DFT results

a-SiO$_2$ with one OH per six Si and one extra Sn atom, charge 0, mean over cells' lowest sites by r²SCAN (remark: this method missed its lab check; the glass is a bond-switching model) -> shortest interatomic distance from Sn 1.87 Å